| crystal | symmetry | case | method | result |
|---|---|---|---|---|
| Ca3ScAl8 | #160 | - | DFT-r2SCAN | bulk elastic modulus 68 GPa |
| ordered ZnSnSb0.5P1.5 | #5 | - | r²SCAN+rVV10 | mean atomic volume 24.3 Å³/atom |
| β-CdP2 | P43212 | - | a photovoltaic cell's simulation (drift-diffusion, with HSE06's gap and AMSET on r²SCAN's bands) | power conversion efficiency under lamp illumination 5.33 %; fill factor under lamp illumination 80 %; short-circuit responsivity under the lamp spectrum 65 mA/W; V_oc under lamp light 1.02 V |
| AgBi5S8 | #12 | - | r²SCAN, from the elastic constants | compressional wave speed in the polycrystal 3.17 km/s; polycrystalline transverse sound velocity 1.67 km/s; θ_D from the elastic constants C_ij 184 K |
| Sr(H2PO2)2 (100) surface | #15 | - | r²SCAN+rVV10 | surface formation energy 0.10 J m⁻² |
| GdTaC2 | #166 | - | DFT-r2SCAN | mean atomic volume 13.4 Å³/atom |
| CsLaTe2 | #166 | compare: mixture | RPBE | GGA-RPBE atomic volume 46.43 Å³/atom; RPBE formation energy -1.502 eV atom⁻¹ |
| GaTeCl | #58 | - | derived from G0W0@r²SCAN | calculated minimum direct G0W0 band gap without excitonic effects 3.43 eV |